Calculated properties

[r²SCAN+rVV10 and r²SCAN] TiGeSe4 [Cmc21]: longitudinal piezoelectric e constant maximised over direction = 0.16 C/m², maximum longitudinal piezoelectric coefficient d33* = 4.2 pC/N, maximum shear piezoelectric charge constant = 7.9 pC/N, absolute value of the hydrostatic piezoelectric charge coefficient = 2.8 pC/N, longitudinal g_max = 45.8 mV m/N, highest electromechanical coupling constant K² (thickness mode) = 0.7 %
[r2SCAN meta-GGA] Cu2O (cuprous oxide) [Cmcm, #63]: percentage lattice strain Δa/a at 1% volume dilatation = 0.03, percent change in lattice parameter b per 1% change in volume = 0.52, linear strain along c (%) per 1% increase in volume = 0.45
[r2SCAN meta-GGA] CaRh2Ge2 (calcium rhodium germanide) [I4/mmm, #139]: average on-site harmonic force constant for calcium = 62 N/m, average on-site harmonic force constant for rhodium = 201 N/m, average on-site harmonic force constant for germanium = 176 N/m
[r2SCAN meta-GGA] BiMgVO5 (bismuth magnesium vanadium oxide) [P21/c, #14]: vibrational free energy at 50 K = 68 meV per atom, vibrational free energy at 100 K = 66 meV per atom, vibrational free energy at 200 K = 56 meV per atom, vibrational free energy at 298 K = 39 meV per atom, vibrational free energy at 600 K = -51 meV per atom, vibrational free energy at 1000 K = -224 meV per atom
[r2SCAN meta-GGA] Nd3TaO7 (neodymium tantalum oxide) [C2221, #20], evaluated at temperature T = 300 K: κ_lat = 2.9 W/m-K, phonon thermal conductivity of the isotopically pure crystal = 2.9 W/m-K, lattice thermal conductivity of a polycrystal with 100 nm grains = 2.1 W/m-K, lattice thermal diffusivity = 1.3 mm²/s, CV per unit volume = 2.28 MJ/(m³ K), anharmonic phonon linewidth as a percentage of phonon frequency (weighted by heat capacity) = 3.2
[r²SCAN+U] Li3Fe2(PO4)3 (lithium iron(III) phosphate) [R-3, #148], evaluated at temperature T = 600 K: κ_lat = 1.9 W/m-K, phonon thermal conductivity of the isotopically pure crystal = 1.9 W/m-K, lattice thermal conductivity of a polycrystal with 100 nm grains = 1.7 W/m-K, lattice thermal diffusivity = 0.59 mm²/s, CV per unit volume = 3.19 MJ/(m³ K), anharmonic phonon linewidth as a percentage of phonon frequency (weighted by heat capacity) = 6.8
[r2SCAN meta-GGA] Mn-Fe-Sn compound MnFe2Sn3 [Cmmm, #65]: highest phonon frequency ω_max = 270 cm⁻¹, mean vibrational frequency = 158 cm⁻¹, first-moment Debye temperature = 304 K, widest phononic band gap = 0 cm⁻¹, energy of zero-point lattice vibrations = 29.5 meV per atom, specific heat cv at 298 K = 0.271 J/(g K)
[r²SCAN + SOC] SrAu2O4 (strontium gold oxide) [I41/a, #88], p-type carriers: thermopower S with 1e+18 carriers/cm³ at 900 K = 869 μV/K, thermopower S with 1e+19 carriers/cm³ at 900 K = 671 μV/K, thermopower S with 1e+20 carriers/cm³ at 900 K = 473 μV/K, thermopower S with 1e+21 carriers/cm³ at 900 K = 278 μV/K